InNiLiF6 (space group P4_2nm) was studied in r2SCAN+U, where its max. atomic-sphere spin moment ms equals 1.76 μB and its relative energy of the lowest-lying non-altermagnetic spin structure (lowest altermagnet taken as zero) equals -0.7 meV per magnetic atom.
Within r2SCAN+U, Nb2CoO6 (space group C2/m) is found to have a max. atomic-sphere spin moment ms of 2.59 μB.